Calculated properties

BEEF-vdW predicts that Sc2GaAl3 (space group R-3m, No. 166) has a ΔHf of -0.5 eV per atom.
PET-OMAD-S (machine-learned potential) predicts that MgAg2GeTe4 (space group I-42m, No. 121) has a ΔHf of -0.2 eV per atom.
BEEF-vdW predicts that CaAg2Ga4 (space group I4/mmm, No. 139) has a ΔHf of -0.1 eV per atom.
PET-OMAD-S (machine-learned potential) predicts that YAlSi (space group P-62m, No. 189) has a ΔHf of -0.6 eV per atom.
optB88-vdW predicts that FeMn4 (space group I4/m, No. 87) (remark: not the ground state; doubtful) has a ΔHf of 0.0 eV per atom.
PET-OMAD-S (machine-learned potential) gives disodium telluride (Na2Te) (space group P4/nmm, No. 129) a ΔHf of -0.9 eV per atom. Experimentally, Na2Te (II) has a formation enthalpy of -351.5 kJ/mol.
r2SCAN+rVV10 predicts that Mg3Sc3Cu2 (space group P-62m, No. 189) has a ΔHf of -0.1 eV per atom.
SCAN+rVV10 predicts that Ba2SrSO6 (space group Fm-3m, No. 225) has a ΔHf of -2.5 eV per atom.
r2SCAN+rVV10 predicts that TlGaSSe (space group C2/m, No. 12) has a ΔHf of -0.4 eV per atom.
rev-vdW-DF2 gives AgAs (space group P-3m1, No. 164) (remark: doubtful: it includes the strain energy of another functional's geometry) a ΔHf of 0.2 eV per atom.
r2SCAN+SOC predicts that CdPbSe2 (space group Pmc21, No. 26) has a ΔHf of -0.6 eV per atom.
RPA@r2SCAN gives IrSn2 (space group Fm-3m, No. 225) a ΔHf of -0.3 eV per atom.
PBEsol gives La3GdY4Bi4 (space group C2/m, No. 12) a ΔHf of -0.7 eV per atom.
HSE06 gives CaCu3B2 (space group P6/mmm, No. 191) (remark: doubtful: it includes the strain energy of another functional's geometry) a ΔHf of 0.3 eV per atom.
r2SCAN+SOC predicts that BaCaTiSe4 (space group P4/nbm, No. 125) has a ΔHf of -1.8 eV per atom.
LDA gives Y2Pt3RhAl2 (space group P3m1, No. 156) a ΔHf of -1.1 eV per atom.
HSE06 gives Nb2MoAu (space group P4/mmm, No. 123) a ΔHf of -0.1 eV per atom.
LDA predicts that BaAu2Ni (space group R-3m, No. 166) has a ΔHf of -0.3 eV per atom.
MACE-MPA-0 (machine-learned potential) predicts that V6PtZn (space group Pm-3, No. 200) has a ΔHf of -0.2 eV per atom.
PBEsol gives Mg2ZnCo2O5 (space group Imm2, No. 44) a ΔHf of -1.5 eV per atom.
LAK gives LaZnPO (space group P4/nmm) (remark: doubtful: it includes the strain energy of another functional's geometry) a ΔHf of -2.1 eV per atom.
HSE06 gives Mg2Zn2Se3Te (space group R3m) a ΔHf of -1.1 eV per atom.
r2SCAN+rVV10 predicts that Y2Ir2In (space group Immm, No. 71) has a ΔHf of -0.8 eV per atom.
PET-MAD-S 1.6 (machine-learned potential) predicts that CsLiHgF6 (space group P3m1, No. 156) has a ΔHf of -1.9 eV per atom.
HSE06 predicts that CsRbK2I4 (space group P2/m, No. 10) has a ΔHf of -1.7 eV per atom.
PBEsol gives Cd5Se4Te (space group I4/m, No. 87) a ΔHf of -0.4 eV per atom.
PBEsol gives Y6InBiO2 (space group Fm-3m, No. 225) a ΔHf of -1.5 eV per atom.
r2SCAN predicts that W5Ti3 (space group P-4m2, No. 115) has a ΔHf of 0.1 eV per atom.
r2SCAN+SOC predicts that LaAg4In (space group Cmmm) has a ΔHf of -0.3 eV per atom.
HSE06 predicts that Ta5NbN6 (space group P-62m) has a ΔHf of -1.2 eV per atom.
RPA@PBEsol predicts that Cr2FePd2 (space group Cmcm, No. 63) (remark: doubtful: it includes the strain energy of another functional's geometry) has a ΔHf of 0.1 eV per atom.
MACE-MPA-0 (machine-learned potential) gives CaRuCoSi2 (space group I-4m2) a ΔHf of -0.7 eV per atom.